Computed values

Q: What does SOGGA give for the (100) Co<sub>3</sub>Ag<sub>2</sub>Al surface (C2/m, No. 12) (4.1 Å thick layer)?
A: The DOS within ~0.2 eV of E<sub>F</sub> is 1.344 states/eV per atom, the spin polarisation near the Fermi level is -73.32 % and the largest atomic spin magnetic moment is 1.724 μB.

Q: What does HSE06 hybrid DFT give for a (100) film of AgCu7 (about 7 Å thick, with Ni for the outermost Ag) (remark: doubtful)?
A: The DOS within ~0.2 eV of E<sub>F</sub> is 0.251 states/eV per atom.

Q: What does vdW-DF2 give for the (010) TaNb<sub>2</sub>W<sub>2</sub>Si<sub>10</sub> surface (Fmmm, No. 69) (8.0 Å thick layer)?
A: The DOS within ~0.2 eV of E<sub>F</sub> is 0.524 states/eV per atom.

Q: What does HSE06 hybrid DFT give for the (001) Cr<sub>3</sub>C surface (Pnma, No. 62) (6.7 Å thick layer)?
A: The DOS within ~0.2 eV of E<sub>F</sub> is 0.297 states/eV per atom.

Q: What does r2SCAN meta-GGA give for the (11-20) NbMoN surface (P3m1, No. 156) (7.7 Å thick layer)?
A: The DOS within ~0.2 eV of E<sub>F</sub> is 0.656 states/eV per atom.

Q: What does HSE06 hybrid DFT give for the (10-10) GdPdTl surface (P-62m, No. 189) (20.0 Å thick layer)?
A: The DOS within ~0.2 eV of E<sub>F</sub> is 0.500 states/eV per atom, the spin polarisation near the Fermi level is -7.59 % and the largest atomic spin magnetic moment is 7.213 μB.

Task: estimate the rMS-RPBEl result for the (10-11) hexagonal magnesium diboride surface (12.7 Å thick layer).
Answer: DOS within ~0.2 eV of E<sub>F</sub> 0.224 states/eV per atom

Q: What does r2SCAN meta-GGA give for the (001) Pd<sub>6</sub>AuIn<sub>5</sub> surface (Immm, No. 71) (13.6 Å thick layer)?
A: The DOS within ~0.2 eV of E<sub>F</sub> is 0.413 states/eV per atom.

Task: estimate the HSE03 result for the (110) Y<sub>3</sub>Ag<sub>2</sub>In surface (P4/mmm, No. 123) (7.6 Å thick layer).
Answer: DOS within ~0.2 eV of E<sub>F</sub> 0.934 states/eV per atom

Q: What does BEEF-vdW give for Hf2Zr3N4 (P-3m1)?
A: The DOS within ~0.2 eV of E<sub>F</sub> is 0.490 states/eV per atom.

Task: estimate the HSE06 hybrid DFT result for the (100) PtZn<sub>3</sub> surface (I4/mmm, No. 139) (5.7 Å thick layer) (remark: doubtful).
Answer: DOS within ~0.2 eV of E<sub>F</sub> 0.227 states/eV per atom

Task: estimate the rev-vdW-DF2 result for the (100) Pd<sub>7</sub>SnGe<sub>2</sub> surface (I4/mmm, No. 139) (6.0 Å thick layer).
Answer: DOS within ~0.2 eV of E<sub>F</sub> 0.355 states/eV per atom

Q: What does HSE06 hybrid DFT give for the (110) surface of MgWRh2 (P4/mmm) (4.0 Å film)?
A: The DOS within ~0.2 eV of E<sub>F</sub> is 0.655 states/eV per atom.

Q: What does r2SCAN meta-GGA give for the (100) NbWMo<sub>4</sub> surface (Cmm2, No. 35) (6.3 Å thick layer)?
A: The DOS within ~0.2 eV of E<sub>F</sub> is 0.925 states/eV per atom.

Task: estimate the HSE06 hybrid DFT result for the (100) surface of TiCoPtGa (I-4m2) (3.9 Å film).
Answer: DOS within ~0.2 eV of E<sub>F</sub> 0.328 states/eV per atom

Task: estimate the HSE06 hybrid DFT result for the (100) Fe<sub>3</sub>N<sub>2</sub> surface (Pnma, No. 62) (8.5 Å thick layer).
Answer: DOS within ~0.2 eV of E<sub>F</sub> 0.160 states/eV per atom, spin polarisation near the Fermi level -45.47 % and largest atomic spin magnetic moment 3.290 μB